Simulation summary

* manganese(II) aluminate spinel (Fd-3m), element: Mn: PBEsol+U+V (U and V by linear response) DFT+U+V bandgap E<sub>g</sub> (PBEsol functional) 3.69 eV